{"compound": "monoclinic AsNb9O25", "space_group": "C2, #5", "method": "DFT-r2SCAN", "formation energy [eV/atom]": -2.75}
{"compound": "tetragonal PdRuSn2Sr", "space_group": "P4/nmm, #129", "method": "DFT-r2SCAN", "formation energy [eV/atom]": -0.50}